Compound, Symmetry, Case, Method, Result, experimental value
Pt13Cu2Zn5, P2/m, -, DFT-r2SCAN, ρ 17.20 g/cm^3; energy above the convex hull of competing phases 12 meV/atom; energy of cohesion 4.82 eV per atom; Fermi-level density of states 0.55 per eV per atom, -
BaCuSi, P213, -, DFT-r2SCAN, ρ 5.25 g/cm^3; energy above the convex hull of competing phases 23 meV/atom; energy of cohesion 3.88 eV per atom; Fermi-level density of states 0.45 per eV per atom, -
CaCo2Al3Si4, P-3m1, -, DFT-r2SCAN, ρ 3.54 g/cm^3; energy of cohesion 4.42 eV per atom; Fermi-level density of states 0.151 per eV per atom, -
TlNbO4, P2/c, -, r2SCAN+rVV10, ρ 7.88 g/cm^3; energy of cohesion 5.51 eV per atom, -
GdNbB4, P6/mmm, -, DFT-r2SCAN, ρ 7.70 g/cm^3; energy above the convex hull of competing phases -47 meV/atom; energy of cohesion 6.62 eV per atom; Fermi-level density of states 0.15 per eV per atom, -
HfSiAs, Pnma, -, DFT-r2SCAN, ρ 8.81 g/cm^3; energy above the convex hull of competing phases 61 meV/atom; energy of cohesion 5.34 eV per atom; Fermi-level density of states 0.39 per eV per atom, -
LaCoSi2, Cmcm, -, DFT-r2SCAN, ρ 5.88 g/cm^3; energy above the convex hull of competing phases 26 meV/atom; energy of cohesion 5.18 eV per atom; Fermi-level density of states 0.49 per eV per atom, -
ZrGeTe, P4/nmm, NSP calculation, r2SCAN+rVV10, ρ 7.07 g/cm^3; energy of cohesion 5.10 eV per atom; Fermi-level density of states 0.177 per eV per atom, "ZrGeTe (tetragonal, P4/nmm): density = 7.51 g/cm³ (directly measured, not X-ray)"
RbAlMo2O8, C2/m, -, DFT-r2SCAN, ρ 3.53 g/cm^3; energy above the convex hull of competing phases -18 meV/atom; energy of cohesion 5.63 eV per atom, -
Ca2Pd6B, P4/mmm, -, DFT-r2SCAN, ρ 8.36 g/cm^3; energy above the convex hull of competing phases 64 meV/atom; energy of cohesion 4.52 eV per atom; Fermi-level density of states 0.20 per eV per atom, -
NaLi2YH6, Fm-3m, -, DFT-PBE, ρ 2.47 g/cm^3; energy above the convex hull of competing phases 102 meV/atom; energy of cohesion 2.56 eV per atom, -
BaUO4, R-3m, -, r2SCAN+rVV10, ρ 8.21 g/cm^3; energy above the convex hull of competing phases 64 meV/atom; energy of cohesion 6.69 eV per atom, "BaUO4 (orthorhombic, Pbcm): density = 7.56 g/cm³ (298 K)"
BaCaBi, I4/mmm, -, DFT-PBE, ρ 5.36 g/cm^3; energy above the convex hull of competing phases -62 meV/atom; energy of cohesion 2.97 eV per atom; Fermi-level density of states 0.20 per eV per atom, -
Ba2Pt2H, Immm, -, DFT-r2SCAN, ρ 7.95 g/cm^3; energy above the convex hull of competing phases 156 meV/atom; energy of cohesion 4.22 eV per atom; Fermi-level density of states 0.41 per eV per atom, -
AuOF, C2/c, -, r2SCAN+D4, ρ 8.87 g/cm^3; energy above the convex hull of competing phases 19 meV/atom, -
CsAcMo2O8, I-4, -, DFT-r2SCAN, ρ 5.53 g/cm^3; energy above the convex hull of competing phases 41 meV/atom; energy of cohesion 5.77 eV per atom, -
FrHf2N3, P-3m1, -, r2SCAN+rVV10, ρ 11.07 g/cm^3; energy above the convex hull of competing phases 71 meV/atom, -
YTiSi, P4/nmm, -, DFT-r2SCAN, ρ 4.41 g/cm^3; energy of cohesion 5.23 eV per atom; Fermi-level density of states 0.40 per eV per atom, -
SmTh2Al6, P6/mmm, -, DFT-r2SCAN, ρ 6.12 g/cm^3; energy above the convex hull of competing phases 20 meV/atom; Fermi-level density of states 0.43 per eV per atom, -
CsScInF7, Pmma, -, DFT-r2SCAN, ρ 4.60 g/cm^3; energy above the convex hull of competing phases 9 meV/atom; energy of cohesion 4.80 eV per atom, -
Ba2ZnF6, Cmce, -, DFT-r2SCAN, ρ 5.56 g/cm^3; energy above the convex hull of competing phases -1 meV/atom; energy of cohesion 4.87 eV per atom, -
Y6TeO12, R-3, -, DFT-r2SCAN, ρ 5.49 g/cm^3; energy above the convex hull of competing phases -42 meV/atom; energy of cohesion 6.62 eV per atom, -
LiPtInSn, F-43m, -, r2SCAN+rVV10, ρ 10.11 g/cm^3; energy of cohesion 3.93 eV per atom; Fermi-level density of states 0.236 per eV per atom, -
PbTa2O6, C2/c, -, DFT-r2SCAN, ρ 9.32 g/cm^3; energy above the convex hull of competing phases 7 meV/atom; energy of cohesion 6.74 eV per atom, -
PrCo2Ga5, Immm, -, DFT-r2SCAN, ρ 7.59 g/cm^3; Fermi-level density of states 0.50 per eV per atom, -
1T-PtSe2, -, -, r2SCAN+rVV10, ρ 9.23 g/cm^3; energy above the convex hull of competing phases -106 meV/atom; energy of cohesion 4.28 eV per atom; Fermi-level density of states 0.08 per eV per atom, density = 9.53 g/cm³
beta-K2SO4-type Rb2MoO4, -, -, DFT-r2SCAN, ρ 3.84 g/cm^3; energy above the convex hull of competing phases 7 meV/atom; energy of cohesion 4.91 eV per atom, "density = 3.831 g/cm³ (II, orthorhombic, Pmcn setting, X-ray powder diffraction)"
RbGaO2, R-3m, -, DFT-r2SCAN, ρ 5.95 g/cm^3; energy above the convex hull of competing phases 245 meV/atom; energy of cohesion 4.09 eV per atom, -
PbCdCl6, P312, -, r2SCAN+rVV10, ρ 4.01 g/cm^3; energy above the convex hull of competing phases 47 meV/atom; energy of cohesion 2.63 eV per atom, -
CeZr3Sb, P4/nmm, -, r2SCAN+rVV10, ρ 6.84 g/cm^3; energy above the convex hull of competing phases 19 meV/atom; energy of cohesion 5.55 eV per atom; Fermi-level density of states 0.69 per eV per atom, -
YSnSbO6, P-31c, -, DFT-r2SCAN, ρ 6.00 g/cm^3; energy above the convex hull of competing phases 22 meV/atom; energy of cohesion 5.35 eV per atom, -
Ta5Te2S2, C2/m, -, r2SCAN+rVV10, ρ 12.17 g/cm^3; energy above the convex hull of competing phases 125 meV/atom; energy of cohesion 6.40 eV per atom; Fermi-level density of states 0.48 per eV per atom, -